{"compound": "MnAl₆", "space_group": "Cmcm", "system": "Ru_Mn defect, 1 in every 4 substituted", "method": "PBEsol", "substitutional energy [eV]": -1.07}